Cu3Re2O10 (R-3m) by r2SCAN+U → net magnetisation per magnetic atom with non-collinear spins allowed 0.33 μB